| formula | symmetry | functional | result |
|---|---|---|---|
| beta-PbO | Pbcm, #57 | r2SCAN+rVV10 | spontaneous polarisation 0.0 μC/cm2 |
| SnAg2TeS2 | Cmc21, #36 | r2SCAN+rVV10 | spontaneous polarisation 50.7 μC/cm2; barrier height for polarisation switching, upper bound 100 meV per atom; potential-well depth of the polar phase (upper limit) 100 meV per atom; upper limit on the intrinsic ferroelectric switching field Esw 23.7 MV/cm; excess energy of the non-polar reference phase over the polar crystal 100 meV per atom |